MACE-MPA-0 (machine-learned potential) predicts that lead(II) zirconate (I4/m) has a ΔE (vs. P4mm phase) of 15.12 meV/atom.
MACE-MPA-0 (machine-learned potential) gives AgBiO2 (C2/m) a ΔE (vs. P4mm phase) of -199.2 meV/atom.
r²SCAN gives cubic perovskite lead(II) titanate (Pmmm initial structure) (remark: doubtful: it includes the strain energy of another functional's geometry) a ΔE (vs. P4mm phase) of 27.51 meV/atom.
GGA-PBEsol predicts that cubic strontium titanium trioxide (Pm-3m) has a ΔE (vs. P4mm phase) of 0.20 meV/atom.
GGA-PBEsol predicts that cubic perovskite barium metatitanate (Pmmm initial structure) has a ΔE (vs. P4mm phase) of 3.56 meV/atom.
optB88-vdW predicts that NiFe (P4mm) (initial space group Cmm2) (remark: doubtful: it includes the strain energy of another functional's geometry) has a ΔE (vs. P4mm phase) of -1.00 meV/atom.
GGA-PBEsol predicts that Ba2ZrTiO6 (Fm-3m) has a ΔE (vs. P4mm phase) of -1.17 meV/atom.
MACE-MPA-0 (machine-learned potential) predicts that NaBiO2 (C2/m) has a ΔE (vs. P4mm phase) of -43.29 meV/atom.
GGA-PBEsol predicts that strontium hafnium oxide (Amm2) has a ΔE (vs. P4mm phase) of 0.04 meV/atom.
BLYP predicts that orthorhombic potassium metaniobate (initial symmetry Pm) (remark: doubtful: it includes the strain energy of another functional's geometry) has a ΔE (vs. P4mm phase) of -2.11 meV/atom.